| compound | theory | magnitude of the barrier strain [%] |
|---|---|---|
| MgCd3SSe3 on +0%-strained GaIn3As4 (cation first) | GGA-PBEsol | 0.0115 |
| Al2In2As3Sb on +0%-strained AlGa3Sb4 (cation first) | GGA-PBEsol | 2.14 |
| GaInAs2 on +0%-strained Ga4As3Sb (cation first) | GGA-PBEsol | 1.71 |
| Ge on GaInAs2 at −1% strain, cation first | GGA-PBEsol | 2.46 |